Calculations on O_i near the SiO2/4H-SiC(11-20) interface (3.5 Å into the amorphous SiO2 from interface 1, bonded to 1 O + 1 Si at charge +1, bonded to 2 Si at charge -2) with HSE (remark: one site in one model; its depth differs with its charge) yield a net spin magnetic moment in charge state -2 of 0.00 μ_B, a closest-neighbor bond length of the O atom, to Si, charge state -2 of 1.574 Å and an IAO-based partial atomic charge on O at total charge -2 of -0.94 e. With HSE, we obtain for Hf on Si's site near the interface of monoclinic HfO2(001) on amorphous SiO2 (0.9 Å into the amorphous SiO2 from interface 2, at a site bonded to 4 O) (remark: one site in one model) a net spin magnetic moment in charge state -2 of 0.00 μ_B, a closest-neighbor bond length of the Hf atom, to O, charge state -2 of 1.984 Å and an IAO-based partial atomic charge on Hf at total charge -2 of 1.10 e.